compound & case & theory & remark & result \\
\hline
α-cristobalite SiO2(101) with 4.9 single silanols per nm² & band of the symmetric C-H stretch of CH3 bonded to C (mixed with the symmetric C-H stretch of CH2 bonded to C and N; 2 modes per cell) at the reacting site after the step O-SiMe3* + SiH2(NEt2)2 → O-SiH2(NEt2)* + SiMe3(NEt2) (earlier: SiMe3(NMe2) binds at O-H and loses NMe2 as HNMe2), 1.6 nm² cell & r2SCAN+rVV10 & the product may have lower forms & mean length of the stretching bonds 1.093 Å; Cartesian force constant between the bond's two atoms (along the bond) 29.8 eV/Å²; share of the named motion in the band 77 % \\
bare (0001)-oriented Ru & band of the C-H stretch of CH3 bonded to C (the 3rd highest in wavenumber of 3 such; one mode per cell) at the reacting site after the step Cu(acac)2 → Cu(acac)* + acac*, 1.0 nm² supercell & r2SCAN+rVV10 & the product may have lower forms & mean length of the stretching bonds 1.126 Å; Cartesian force constant between the bond's two atoms (along the bond) 21.7 eV/Å² \\
Si(111) with a full monolayer of OH groups in on-top sites & band of the O-H stretch of OH bonded to Si (8 modes per cell) at the reacting site before the step O-H* + HfCl4 → O-HfCl3* + HCl, 1.2 nm² supercell & PBEsol & an idealized termination & mean length of the stretching bonds 0.975 Å \\
bare Ir(111) & band of the symmetric C-H stretch of CH3 bonded to Si (3 modes per cell) at the reacting site before the step SiMe3* → SiMe2* + Me* (earlier: SiMe3(NMe2) dissociates at its bond to NMe2), 1.0 nm² cell & r2SCAN+rVV10 & - & mean length of the stretching bonds 1.097 Å; Cartesian force constant between the bond's two atoms (along the bond) 29.4 eV/Å² \\
H–Ge(111) (one Ge–H bond per surface Ge) & band of the antisymmetric Mo-O stretch of O bonded to Mo (one mode per cell) at the reacting site after the step Ge-H* + MoO2Cl2 → Ge-MoO2Cl* + HCl, 1.2 nm² supercell & PBEsol & the product may have lower forms & mean length of the stretching bonds 1.691 Å \\
β-Si3N4(0001) covered with NH2 (6.0 nm⁻²) and NH (6.0 nm⁻²) & band of the antisymmetric Si-N stretch of NH2 bonded to two Si (one mode per cell) at the reacting site before the step N-MoF5* + NH3 → N-MoF4(NH2)* + HF (earlier: MoF6 binds at N-H and loses F as HF; one surface proton had also moved), 1.5 nm² supercell & rev-vdW-DF2 & - & mean length of the stretching bonds 1.832 Å \\